## Mg-Y-Au-Zn compound MgYAu4Zn2 in R-3m, (11-20)-oriented surface, film thickness 11.2 Å
BEEF-vdW results
remark: doubtful
electronic DOS in a window of about ±0.2 eV centered on the Fermi energy: 0.492 states/eV per atom

## Ti3In2Se6 (titanium indium selenide) in C2/m, (010)-oriented surface, film thickness 10.6 Å
GGA-PBEsol results
electronic DOS in a window of about ±0.2 eV centered on the Fermi energy: 0.479 states/eV per atom

## Ba2In2Bi2P in C2/m, (010) surface, 4.3 Å film
HSE results
electronic DOS in a window of about ±0.2 eV centered on the Fermi energy: 0.511 states/eV per atom

## Ag8In in I4/mmm, (001) surface, 6.2 Å film
r²SCAN+SOC results
remark: doubtful
electronic DOS in a window of about ±0.2 eV centered on the Fermi energy: 0.289 states/eV per atom